{"compound": "clean surface of Al2O3 in the amorphous phase", "system": "Al atom (bonded to 3 C, and to O of the surface) of intact adsorbed AlMe3, coverage = 0.90/nm2", "method": "r2SCAN ΔSCF on r2SCAN+rVV10 geometries", "remark": "not checked against measurements; one small patch, and a learned potential made the glass; at best metastable, as a reacted form is lower", "Al 2p3/2 core-level shift vs. Al bonded to 3 C in gas-phase Al(CH3)3 [eV]": -0.33, "ΔBE_initial(Al 2p3/2) vs. Al bonded to 3 C in gas-phase AlMe3 [eV]": 0.57, "ΔBE_FS of Al 2p3/2 relative to Al bonded to 3 C in gaseous TMA [eV]": -0.90}
{"compound": "clean AlN(10-10)", "system": "surface Al atom (bonded to 3 N, and to I of the adsorbate; level with the adsorbate-free surface's top heavy atom) beside reacted SiH2I2 (split into H2ISi (on Al and N) and I (on Al)), coverage = 1.08/nm2", "method": "HSE06 ΔSCF on r2SCAN+rVV10 geometries", "remark": "its lab check passed, but had no case like this; other products may be lower", "Al 2p3/2 CLS relative to the substrate component [eV]": 1.22}